Computed values

Task: estimate the rev-vdW-DF2 result for the band of the antisymmetric deformation of CH3 bonded to Hf (2 modes per cell) at the reacting site after the step O-H* + Hf(MeCp)2Me(OMe) → O-Hf(MeCp)2Me* + MeOH on α-cristobalite SiO<sub>2</sub>(101) with a single-silanol density of 4.9 nm⁻² (1.6 nm² cell) (remark: such values missed their lab check in r2SCAN+rVV10; the product may have lower forms).
Answer: intensity-weighted ⟨ν̃_harm⟩ 1406 1/cm

Task: estimate the PW6B95-D3(BJ)//ωB97X-D3(BJ) result for the homogeneous gas-phase protolytic reaction between TaBr<sub>5</sub> and CH<sub>3</sub>SH producing Ta(CH<sub>3</sub>S)Br<sub>4</sub> and HBr (remark: the same calculation in ωB97M-V missed its lab check on activation energies; the saddle lies below the separated products).
Answer: H(TS) − H(separated reactants) at 298 K on the singlet (S = 0) surface 11.0 kJ/mol

Task: estimate the DFT-r2SCAN result for a Zn atom (bonded to 4 O at 1.93 to 2.04 Å) in amorphous Ga-Zn oxide (Ga:Zn = 2:1) (defect-free, quenched sample 8) (remark: such values missed their lab check; a learned potential made the glass).
Answer: electric quadrupole interaction constant C_Q(⁶⁷Zn) -19.7 MHz and quadrupolar asymmetry parameter η<sub>Q</sub> 0.63

Task: estimate the DFT-PBEsol result for lateral Hf diffusion within the coincidence-lattice interface of Cu(111) on Ti-terminated TiN(111) (matched at 4:3 surface cells, rotated by 30°, TiN strained by -2.4% and -2.4%) (remark: the same calculation in r2SCAN missed its lab check; an idealized interface; may depend on the cell's width).
Answer: E<sub>m</sub>(Hf_i) along [-101], interstitial or interstitialcy 2.00 eV and E<sub>m</sub>(Hf_i) along [1-21], interstitial or interstitialcy 2.00 eV